First-principles data

ScZrCd2 [Pm-3m, No. 221]
functional: r2SCAN
site magnetic moment (max.): 0.28 Bohr magnetons
J_s: 0.07 T
magnitude of the spin polarisation P at the Fermi energy: 18 %

Ti2V3Ga3 [I4/m, No. 87]
functional: r2SCAN
site magnetic moment (max.): 1.64 Bohr magnetons
J_s: 0.00 T
magnitude of the spin polarisation P at the Fermi energy: 0.0 %

Ni2CoO4 [Cmmm, No. 65]
functional: r2SCAN
site magnetic moment (max.): 1.37 Bohr magnetons
J_s: 0.07 T
magnitude of the spin polarisation P at the Fermi energy: 53 %
lowest energy among non-FM spin configurations, referenced to FM: -8 meV per magnetic atom

Ba2ThMn2As4 [C2/m]
functional: r2SCAN
site magnetic moment (max.): 4.03 Bohr magnetons
J_s: 0.00 T
lowest energy among non-FM spin configurations, referenced to FM: -220 meV per magnetic atom

YThC2 [R-3m, No. 166]
functional: r2SCAN
site magnetic moment (max.): 0.34 Bohr magnetons
J_s: 0.15 T
magnitude of the spin polarisation P at the Fermi energy: 84 %
lowest energy among non-FM spin configurations, referenced to FM: 13 meV per magnetic atom

Li2Ni2TiO5 [C2, No. 5]
functional: r2SCAN+U
site magnetic moment (max.): 1.66 Bohr magnetons
J_s: 0.00 T
lowest energy among non-FM spin configurations, referenced to FM: -56 meV per magnetic atom

Hg2TaVS4 [R3m, No. 160]
functional: PBEsol
remark: the magnetic order is undecided
site magnetic moment (max.): 0.19 Bohr magnetons
J_s: 0.02 T
magnitude of the spin polarisation P at the Fermi energy: 1 %
lowest energy among non-FM spin configurations, referenced to FM: 2 meV per magnetic atom

Pa3Tc3Ga8 [Immm, No. 71]
functional: r2SCAN
remark: the magnetic order is undecided
site magnetic moment (max.): 0.75 Bohr magnetons
J_s: 0.04 T
magnitude of the spin polarisation P at the Fermi energy: 8 %
lowest energy among non-FM spin configurations, referenced to FM: 1 meV per magnetic atom